DFT results

## rhombohedral SnPb4Se3Te2 (R3m), (11-20) facet, film 8.9 angstroms in thickness
HSEsol results
electron affinity: 3.66 eV

## cubic Co7Fe9 (Pm-3m), Ru substitutional on Fe (RuFe) (next to 8 Fe), 5.56% Ru doping
DFT-PBE results
density of states within about 0.4 eV of the Fermi level: 0.802 states/eV per atom
spin polarisation near the Fermi level: -44.28 %
net spin moment of the cell: 69.86 μB
largest spin moment on one atom: 2.652 μB